{"formula": "rhombohedral Zn4SSeTe2", "sg": "R3m", "case": "Al_{Zn} (next to 3 S and 1 Te), sublattice concentration 1/16", "xc": "r²SCAN+D3(BJ)", "remark": "doubtful", "substitutional energy [eV]": 1.04}
{"formula": "orthorhombic Mo3ReS6Se2", "sg": "Imm2", "case": "vanadium dopant on a molybdenum site (next to 6 S), sublattice concentration 1/6", "xc": "LDA", "remark": "doubtful: it includes the strain energy of another functional's geometry", "substitutional energy [eV]": -1.34}
{"formula": "orthorhombic Li3ClI2", "sg": "Imm2", "case": "Br_{I}, sublattice concentration 1/10", "xc": "r²SCAN+D3(BJ)-ATM", "remark": "doubtful: it includes the strain energy of another functional's geometry", "substitutional energy [eV]": -0.62}
{"formula": "monoclinic In3Al3As4Sb2", "sg": "P2", "case": "Mg_{In} (next to 2 As and 2 Sb), sublattice concentration 1/6", "xc": "PET-MAD-S 1.6 (machine-learned potential)", "substitutional energy [eV]": -0.11}
{"formula": "tetragonal In4BiTe2", "sg": "I41/amd", "case": "Sn_{Bi}, sublattice concentration 1/4", "xc": "PET-OMAD-S (machine-learned potential)", "substitutional energy [eV]": -0.03}
{"formula": "stannite Cu2CdGeSe4", "sg": "I-42m", "case": "As substituting for Se, 1 in 16", "xc": "HSE06", "remark": "doubtful: it includes the strain energy of another functional's geometry", "substitutional energy [eV]": 1.51}
{"formula": "La5CSe4", "sg": "I4", "case": "P substituting for Se, 1 in 12", "xc": "PBEsol", "substitutional energy [eV]": 0.77}
{"formula": "monoclinic dicopper tin trisulfide", "sg": "Cc", "case": "Bi_{S} (site 3 of 3), sublattice concentration 1/18", "xc": "r²SCAN+D3(BJ)-ATM", "substitutional energy [eV]": 2.41}
{"formula": "triclinic V3W3Mo", "sg": "P-1", "case": "Re_{Mo}, sublattice concentration 1/4", "xc": "BEEF-vdW", "remark": "doubtful: it includes the strain energy of another functional's geometry", "substitutional energy [eV]": -0.55}
{"formula": "rhombohedral PdCu6", "sg": "R-3m", "case": "Zn_{Cu} (site 3 of 3), sublattice concentration 1/24", "xc": "PBEsol", "substitutional energy [eV]": -0.44}
{"formula": "W5Mo7", "sg": "P2/m", "case": "Pb substituting for Mo (site 4 of 4), 1 in 14", "xc": "optB88-vdW", "remark": "doubtful: it includes the strain energy of another functional's geometry", "substitutional energy [eV]": 3.05}
{"formula": "MnFe2Al", "sg": "I4/mmm", "case": "Cd substituting for Mn, 1 in 8", "xc": "PBEsol", "substitutional energy [eV]": 2.48}
{"formula": "monoclinic RuNi4Si10", "sg": "C2/m", "case": "Pt_{Ni} (site 2 of 2), sublattice concentration 1/12", "xc": "SevenNet-0 (machine-learned potential)", "remark": "doubtful: the cells may differ in a second way, such as a distortion that only some of them made, so their differences needn't come from the stated change", "substitutional energy [eV]": -0.40}
{"formula": "orthorhombic YSc2InN4", "sg": "Cmmm", "case": "Cd_{In}, sublattice concentration 1/6", "xc": "PET-OMat-S (machine-learned potential)", "substitutional energy [eV]": 1.36}
{"formula": "Pt3S2Se4", "case": "Cl_{Se} (site 1 of 2) in a sheet, sublattice concentration 1/12", "xc": "LDA", "remark": "doubtful: it includes the strain energy of another functional's geometry", "substitutional energy [eV]": 0.26}
{"formula": "rhombohedral ordered Hf0.75Ti0.25Al2", "sg": "R3m", "case": "Sc_{Ti}, sublattice concentration 1/4", "xc": "PBEsol", "substitutional energy [eV]": -0.46}
{"formula": "rhombohedral In2GaP3", "sg": "R3", "case": "Si_{In} (site 2 of 2), sublattice concentration 1/16", "xc": "r²SCAN+rVV10", "remark": "doubtful", "substitutional energy [eV]": 1.13}
{"formula": "monoclinic Ga6P3As2Sb", "sg": "Cm", "case": "Sn_{As} (site 2 of 2), sublattice concentration 1/6", "xc": "LDA", "remark": "doubtful: it includes the strain energy of another functional's geometry", "substitutional energy [eV]": 1.41}
{"formula": "tetragonal Sr2AuGa4Ge3", "sg": "P-4m2", "case": "Ag_{Au}, sublattice concentration 1/4", "xc": "r2SCAN", "substitutional energy [eV]": 0.75}
{"formula": "rhombohedral Al3GaSb3As", "sg": "R3m", "case": "Hg_{Ga}, sublattice concentration 1/4", "xc": "r2SCAN", "remark": "doubtful", "substitutional energy [eV]": 1.17}
{"formula": "Ir2S3", "sg": "Pbcn", "case": "Pt substituting for Ir, 1 in 16", "xc": "r2SCAN", "substitutional energy [eV]": 1.02}
{"formula": "cubic IrCuAl2", "sg": "Fm-3m", "case": "Ga_{Al}, sublattice concentration 1/16", "xc": "r²SCAN+SOC", "substitutional energy [eV]": 0.87}
{"formula": "monoclinic NaFeS2O8", "sg": "C2/m", "case": "Co_{Fe}, sublattice concentration 1/4", "xc": "HSE06", "remark": "not the ground state", "substitutional energy [eV]": 1.40}
{"formula": "D022 niobium trialuminide", "sg": "I4/mmm", "case": "Ta_{Al} (site 2 of 2), sublattice concentration 1/27", "xc": "r2SCAN", "substitutional energy [eV]": 2.05}